crystal & symmetry & system & theory & result \\
\hline
Y6Al2O & Fm-3m & - & DFT (r2SCAN) & average volume per atom 24.3 Å³/atom \\
Sn2PtS3Se3 & P3m1 & -0.8% isotropic strain within the (0001) plane & MACE-MPA-0+D3(BJ) (machine-learned potential) & energy difference ΔE with respect to the unstrained lattice 1.459 meV/atom; direction-averaged in-plane stress σip (positive for tension) -1.308 GPa \\